Simulation summary

rev-vdW-DF2 predicts that CaAu2Te2 in P-3m1, trigonal has a lowest optical phonon at the zone centre (negative if imaginary) of 35.99 cm⁻¹. r²SCAN gives white tin (Sn) (+1% uniaxial strain along [001]) a lowest optical phonon at the zone centre (negative if imaginary) of 49.88 cm⁻¹. GGA-PBEsol predicts that ordered BeSe0.5Te0.5 in I-42d, tetragonal (+2.25% biaxial strain in the (100) plane) has a lowest optical phonon at the zone centre (negative if imaginary) of 108.6 cm⁻¹, a mean electronic relative permittivity of 6.926 and a long-wavelength refractive index (mean over directions) of 2.632. GGA-PBEsol predicts that VSi2 in Fddd, orthorhombic has a lowest optical phonon at the zone centre (negative if imaginary) of 201.6 cm⁻¹. HSE06+D3 gives LaHTeSe in Pm, monoclinic a lowest optical phonon at the zone centre (negative if imaginary) of 48.36 cm⁻¹. GGA-PBEsol predicts that HfZr2TiO8 in P-42m, tetragonal (+0.5% biaxial strain in the (100) plane) has a lowest optical phonon at the zone centre (negative if imaginary) of 114.2 cm⁻¹, a mean electronic relative permittivity of 5.749 and a long-wavelength refractive index (mean over directions) of 2.398. HSE06+D3(BJ) gives Ga6Se5S in P3m1, trigonal a lowest optical phonon at the zone centre (negative if imaginary) of 19.37 cm⁻¹. DFT-LDA gives CsMg4PAs2 in P4/mmm, tetragonal a lowest optical phonon at the zone centre (negative if imaginary) of 46.78 cm⁻¹.